monoclinic HfO₂ (P2₁/c, No. 14), W incorporated on the Hf sublattice (W_Hf), charge -2, spin 1, about C1 symmetry, nucleus: O with 3 Hf at 2.06 to 2.13 Å, 2.8 Å from the atom with the most spin | DD-PBE0 on HSE06 geometries (remark: this charge is never the stable one) | ¹⁷O A_iso -12.4 MHz | ¹⁷O anisotropic hfi parameter (A∥ − a)/2 -1.26 MHz | eQV_zz/h at the ¹⁷O nucleus 0.94 MHz | local spin population from Voronoi analysis 0.034 electrons
sapphire (Al₂O₃), Fe in an interstitial position (Feᵢ), charge -1, spin 1/2, about C1 symmetry, nucleus: O with 3 Al at 1.73 to 1.87 Å, 2.77 Å from the atom with the most spin | DD-PBE0 on HSE06 geometries (remark: this charge is never the stable one) | ¹⁷O A_iso 73.5 MHz | ¹⁷O anisotropic hfi parameter (A∥ − a)/2 4.75 MHz | local spin population from Voronoi analysis -0.046 electrons
alpha-quartz O₂Si, F–B defect pair (F_O–B_Si), charge -1, spin 1/2, about C1 symmetry, nucleus: O with 2 Si at 1.61 Å, 3.91 Å from the atom with the most spin | HSE06 (remark: this charge is never the stable one) | ¹⁷O A_iso -4.71 MHz | ¹⁷O anisotropic hfi parameter (A∥ − a)/2 -0.66 MHz | eQV_zz/h at the ¹⁷O nucleus -5.34 MHz | ηQ 0.31 | local spin population from Voronoi analysis 0.004 electrons | Ns↑ − Ns↓ in the atom's PAW sphere 0.001 electrons
monoclinic Ga₂O₃, vacancy–Mg defect pair (V_O–Mg_Ga), charge 0, spin 1/2, on the O site with 3 Ga at a mean 1.91 Å and the Ga site with 6 O at a mean 2.00 Å, about C1 symmetry, nucleus: O with 3 Ga at 1.88 to 2.04 Å and 1 Mg at 2.11 Å, 4.26 Å from the atom with the most spin | DD-PBE0 on HSE06 geometries (remark: this charge is never the stable one) | ¹⁷O A_iso -15.1 MHz | ¹⁷O anisotropic hfi parameter (A∥ − a)/2 -1.64 MHz | eQV_zz/h at the ¹⁷O nucleus -3.64 MHz | local spin population from Voronoi analysis 0.013 electrons